DFT results

formula, space group, system, functional, remark, result
Hf2PdNi3Al2, P3m1, "(11-20) surface, 6.1 Å film", r2SCAN meta-GGA, -, mean distance to the nearest neighbour 2.471 Å; distance between the film's outermost nuclei 4.246 Å; shortest distance between two atoms 2.353 Å
V4CrCo, P4/mmm, "(110) surface, 6.1 Å film", DFT (PBEsol), -, magnetic moment 0.2 μB/atom
monoclinic Bi2 In1 Ti5, "C2/c, No. 15", "point defect In(Bi) (q = 0), 32-atom supercell", DFT-LDA, -, density of states within about 0.4 eV of the Fermi level 1.109 states/eV per atom
tetragonal Pb3 Se4 Sn1, "I4/mmm, No. 139", "point defect Liᵢ (q = 0), 32-atom cell, chemical potentials of the pure elements", r²SCAN+rVV10, -, formation energy -0.4 eV
tetragonal Co1 Ir1 (001) surface, "I4₁/amd, No. 141", t_film = 7.4 Å, rVV10, -, magnetic moment 0.5 μB/atom
orthorhombic Cu1 Pd1 Sn4, "Fmmm, No. 69", "point defect V(Sn) (q = 0), 24-atom supercell", r2SCAN meta-GGA, -, mean outward shift of the defect site's first shell of neighbours -0.067 Å; largest shift of a host atom 0.507 Å
alpha-Bi2SeO5, Aem2, "neutral Se vacancy, 32-atom cell, from the pure elements", r²SCAN+rVV10, doubtful: it includes the strain energy of another functional's geometry, formation energy 6.6 eV
orthorhombic Mo1 Pt3 (110) surface, "Pmmm, No. 47", t_film = 9.0 Å, HSEsol, -, work function 5.5 eV